Compound, System, Functional, Remark, Result
amorphous In-Ga-O with In:Ga = 1:5, "O atom (bonded to 1 In and 2 Ga at 1.84 to 2.23 Å), defect-free, melt-quenched sample 8", r²SCAN, such values missed their lab check; a learned potential made the glass, ¹⁷O QCC (C_Q) 6.38 MHz; EFG asymmetry parameter η 0.69
amorphous Ga-Zn-O with Ga:Zn = 2:1, "O atom (bonded to 3 Ga; 3.39 Å from the defect) at an O vacancy holding one H (charge +1; as H on metal; the missing O was bonded to 3 Ga; nearest metals Ga at 1.8 Å, Ga at 1.9 Å, Ga at 2.9 Å, Ga at 3.5 Å and Zn at 3.5 Å)", LAK on r2SCAN geometries, such values missed their lab check; a learned potential made the glass, ¹⁷O QCC (C_Q) 2.72 MHz